[HSE06] InGaZnO4 (space group No. 10), Al_Ga-N_O pair, ordered cation arrangement, most stable geometry at each charge q (remark: not checked against measurements): relaxation volume (charge +2, Fermi level at the valence band top) = 10.5 Å³, relaxation volume (charge +2, Fermi level at the conduction band bottom) = 17.9 Å³